r²SCAN+rVV10 predicts that the (001) CuAu-type CuInS2 surface has a surface energy γ of 0.5 J m-2.

r2SCAN predicts that the (11-21) TmAgSi surface in P-62m has a ΔE_ads of undissociated N2 at the r²SCAN level of -0.93 eV.

r²SCAN+U+rVV10 predicts that LiFeCl4 in P21/c has a maximum local magnetic moment of 3.89 μB, a spontaneous magnetization of 0.00 T and an energy advantage of parallel spin alignment over the best alternative arrangement of -4 meV per magnetic atom.

HSE06 gives HfNbO4 in I4_1md a theoretical band gap of 1.5 eV.

r²SCANh gives In6WO12 in R-3 a ΔEf of -1.9 eV per atom.

evGW0 predicts that calcite-type GaBO3 has a theoretical band gap of 7.6 eV.

HSE06, as a correction to r²SCAN+rVV10 gives the (11-20) ZnInGaO4 surface in R3m an IP (HSE06) of 6.94 eV and an electron affinity χ calculated with HSE06 of 3.89 eV.

r2SCAN predicts that Co4RuAl in C2/m has a maximum local magnetic moment of 1.92 μB, a spontaneous magnetization of 1.37 T, an abs(P(EF)) of 61 % and an energy advantage of parallel spin alignment over the best alternative arrangement of 53 meV per magnetic atom.

rev-vdW-DF2 gives SiAs2Se4 in R-3m a ρ_calc of 5.27 g/cm3 and an E_hull (compound itself excluded from the hull) of 138 meV atom⁻¹.

r²SCAN+rVV10 predicts that La3AsO in Pm-3m has a cell volume per atom of 24 Å³ per atom.

HSE06 predicts that Ba2SiS4 in Pnma has a theoretical minimum direct energy gap of 4.10 eV and a theoretical band gap with SOC of 4.10 eV.

r²SCAN+rVV10 gives Cu8Ge in Cmcm a Wulff-shape surface energy Σγ_hkl A_hkl/ΣA_hkl of 1.67 J m-2, a Wulff shape flatness of 1.039, an elongation of the equilibrium morphology of 1.07, a sphericity of the Wulff shape of 0.94 and a formation energy of a 5 nm nanoparticle of 0.154 eV per atom.

r2SCAN predicts that HfZrGe4 in Amm2 has a cell volume per atom of 18 Å³ per atom.

BEEF-vdW, on RPBE's structures gives the (10-10) gamma-MoC surface in P-6m2 an O adsorption energy (BEEF-vdW) of -1.21 eV, a N adsorption energy (BEEF-vdW) of -1.10 eV and a BEEF-vdW adsorption energy of N relative to that of O of 0.11 eV.

r2SCAN predicts that the (010) h-TiAl2 surface has a surface energy γ of 1.7 J m-2.

RPBE predicts that YMgZn in P-62m has a H adsorption energy (RPBE) of -0.78 eV.

HSE06 gives BaPt2P3 in P21/c a theoretical band gap of 0.5 eV.

r2SCAN gives Na9ScMo6O24 in R-3 a modulus of rigidity (G) of 16 GPa and an elastic modulus of 41 GPa.

PBEsol gives TaZn3 in Pm-3m a cell volume per atom of 14 Å³ per atom.

r2SCAN predicts that the (10-13) Fe3Al2Ge surface in P6_3/mmc has a surface energy γ of 1.7 J m-2.

HSE06 gives NaMgBO3 in C2/c a magnetic moment of 0.0 μ_B/atom.

r2SCAN gives β-Dy2B4O9 a ρ_calc of 6.21 g/cm3 and an E_hull (compound itself excluded from the hull) of 17 meV atom⁻¹.

r²SCAN+D4 predicts that ZrTe5 in Cmcm has a ρ_calc of 5.86 g/cm3 and a N(EF) of 0.024 per eV per atom. When ZrTe5 (Cmcm) is measured, the density is 6.079 g/cm³ (298 K, pycnometry).

derived from HSE06, and from the study of self-trapping (r²SCAN, with the carrier's self-interaction removed), with any spin-orbit correction predicts that Te2O5 in P21 has a theoretical bandgap with any SOC correction, minus the depth of the hole polaron level of 1.52 eV.